compound & symmetry & case & method & remark & overall ΔE per removed atom [eV] \\
\hline
fluorinated m-HfO$_{2}$($\bar{1}$11), F areal density 18.3 × 10¹⁴ cm⁻² & - & reaction Hf* + 4 F* + 2 CH3CN(g) → Hf vacancy + HfF4(CH3CN)2(g) at a top Hf atom (originally bonded to 6 F; already out on the surface, 6.3 Å from its lattice site), with surface reconstruction, 1.31 nm² surface cell & HSE06-D3(BJ)//r2SCAN+rVV10 & not checked against measurements; the surface has many rebuilt forms, and lower ones may exist; the surface is metastable, as it has a lower form & 1.21 \\
fluorinated rutile SnO$_{2}$ (110) facet with 9.3 × 10¹⁴ F atoms/cm² & - & reaction Sn* + 4 F* + 4 HCOOH(g) → Sn vacancy + Sn(HCOO)4(g) + 4 HF(g) at a top Sn atom (originally bonded to 5 O and 1 F), periodic surface cell, 1.29 nm² in area & rev-vdW-DF2//r2SCAN+rVV10 & r2SCAN+rVV10 missed its lab check on which materials etch; sensitive to the slab's thickness & 4.31 \\
ScF$_{3}$(100) (5-fold-coordinated site) & - & reaction Sc* + 3 F* + 2 H2O(g) → Sc vacancy + ScF(OH)2(g) + 2 HF(g) at a top Sc atom (originally bonded to 5 F), periodic surface cell, 1.62 nm² in area & r2SCAN+rVV10 & this method missed its lab check on which materials etch; includes a rearrangement of the surface; the vacancy's form may be peculiar to r2SCAN+rVV10 & 6.65 \\
HfF$_{4}$($\bar{1}$11) & - & reaction Hf* + 4 F* + 3 SiH4(g) → Hf vacancy + HfH3F(g) + 3 SiH3F(g) at a top Hf atom (originally bonded to 6 F), periodic surface cell, 1.78 nm² in area & HSE06-D3(BJ)//r2SCAN+rVV10 & r2SCAN+rVV10 missed its lab check on which materials etch & 6.19 \\
bulk CoO & Fm-3m & etch reaction CoO(s) + 2 HCl(g) + 2 pyridine(g) → CoCl2(py)2(g) + H2O(g) (py = pyridine) & r2SCAN+rVV10 & - & -1.97 \\
bulk GaF3 & R-3c & etch reaction GaF3(s) + 2 THF(g) → GaF3(THF)2(g) & rev-vdW-DF2//r2SCAN+rVV10 & only r2SCAN+rVV10 has a lab check's verdict & 0.23 \\
AlF$_{3}$ (bulk) & R-3c & etch reaction AlF3(s) + 2 CF3COOH(g) → AlF(CF3COO)2(g) + 2 HF(g) & rev-vdW-DF2//r2SCAN+rVV10 & only r2SCAN+rVV10 has a lab check's verdict & 2.88 \\
ZnF$_{2}$(110) & - & reaction Zn* + 2 F* + iPrOH(g) → Zn vacancy + ZnF(OiPr)(g) + HF(g) at a top Zn atom (originally bonded to 5 F), periodic surface cell, 1.65 nm² in area & ωB97M-V//r2SCAN+rVV10 & r2SCAN+rVV10 missed its lab check on which materials etch & 4.17 \\